NbTa5W3 [Imm2] was studied in WC (remark: doubtful: it includes the strain energy of another functional's geometry), where its energy of mixing from NbW8 and NbTa8 in the I4/mmm structure equals -58.91 meV/atom.